Calculated properties

At the G0W0@ωB97X-D3(BJ)//ωB97X-D3(BJ) level, gaseous P(OH)3 (name: trihydroxyphosphine) (remark: not checked against measurements) shows a BE of occupied level 9 (levels counted from the highest, degeneracies grouped) of 21.2 eV, a BE of occupied level 10 (levels counted from the highest, degeneracies grouped) of 31.8 eV and a BE of occupied level 11 (levels counted from the highest, degeneracies grouped) of 33.3 eV.
According to G0W0@ωB97X-D3(BJ)//ωB97X-D3(BJ), gaseous AcOH (name: acetic acid) (remark: not checked against measurements) has a BE of occupied level 9 (levels counted from the highest, degeneracies grouped) of 20.7 eV, a BE of occupied level 10 (levels counted from the highest, degeneracies grouped) of 24.8 eV, a BE of occupied level 11 (levels counted from the highest, degeneracies grouped) of 31.8 eV and a BE of occupied level 12 (levels counted from the highest, degeneracies grouped) of 34.4 eV.